{"formula": "Al4As3Sb", "sg": "Pmm2", "case": "+0.5% biaxial strain in the (001) plane", "xc": "DD-r2SCANH", "calculated band gap [eV]": 1.6}
{"formula": "In4HfO8", "sg": "C2/m", "xc": "DFT (r2SCAN)", "lowest optical phonon at the zone centre (negative if imaginary) [cm⁻¹]": 62.52, "mean electronic relative permittivity": 3.988, "long-wavelength refractive index (mean over directions)": 1.997}
{"formula": "CuAl3", "sg": "C2/m", "xc": "DFT (r2SCAN)", "density [g/cm³]": 4.084, "mean distance to the nearest neighbour [Å]": 2.661, "lattice constant a [Å]": 8.994, "lattice constant b [Å]": 2.797, "lattice constant c [Å]": 4.759, "β of the conventional cell [°]": 101.0}
{"formula": "Tl2CaGeS4", "sg": "I-42m", "xc": "r2SCAN+SOC", "hole mass (harmonic mean over directions) [m_e]": 0.619}
{"formula": "SnHgSe2", "sg": "P63mc", "xc": "hybrid DFT (HSE06)", "calculated band gap [eV]": 0.6}
{"formula": "SrPb3S4", "sg": "R-3m", "case": "+1% strain applied along the [1-100] axis", "xc": "DFT (LDA)", "energy relative to the unstrained cell [meV/atom]": 0.482, "uniaxial stress, positive in tension [GPa]": 0.660}
{"formula": "Sc3InN4", "sg": "P4/mmm", "case": "+0.5% strain applied along the [001] axis", "xc": "DFT-PBEsol", "energy relative to the unstrained cell [meV/atom]": 0.249, "uniaxial stress, positive in tension [GPa]": 1.437}
{"formula": "Al2TeSBr2", "sg": "P-1", "xc": "MACE-MPA-0+D3(BJ) (machine-learned potential)", "bulk modulus [GPa]": 17}
{"formula": "Hg4Se2STe", "sg": "Pm", "xc": "DFT (r2SCAN)", "remark": "without LO-TO splitting", "highest zone-center phonon [cm-1]": 238}
{"formula": "K3Cu3P2", "sg": "R-3m", "case": "at a pressure of 2 GPa", "xc": "PBEsol+D3(BJ)", "calculated band gap [eV]": 1.2}
{"formula": "ZnPSe", "sg": "Pmn21", "case": "fixed CoPSe cell", "xc": "DFT-PBEsol", "calculated band gap [eV]": 0.0}
{"formula": "NaLi3TiS4", "sg": "P-43m", "xc": "DFT (r2SCAN)", "remark": "without LO-TO splitting", "highest zone-center phonon [cm-1]": 501}
{"formula": "Li2Al2SeTe3", "sg": "P3m1", "xc": "rVV10", "density [g/cm³]": 3.776, "mean distance to the nearest neighbour [Å]": 2.706, "lattice constant a [Å]": 4.012, "lattice constant c [Å]": 16.71, "mean distance from the Li site to its 4 nearest neighbours [Å]": 2.788}
{"formula": "Na3MnH6", "sg": "R-3", "case": "-1.2% equibiaxial strain in (11-20)", "xc": "TASK", "calculated band gap [eV]": 0.0}
{"formula": "SrIrCuZn", "sg": "R3m", "case": "-0.5% strain applied along the [1-100] axis", "xc": "hybrid DFT (HSE06)", "lowest optical phonon at the zone centre (negative if imaginary) [cm⁻¹]": 65.80}
{"formula": "GaY2BP4", "sg": "Pm", "xc": "DFT-PBEsol", "density of states within about 0.2 eV of the Fermi level [states/eV per atom]": 0.196}